At the DFT-HSE06 level, Gd3Cu2CmO8 (P4mm) shows a theoretical VBM–CBM gap of 1.89 eV.
At the r2SCAN+rVV10 level, C6H12PON3 (R3m) shows a theoretical VBM–CBM gap of 4.35 eV.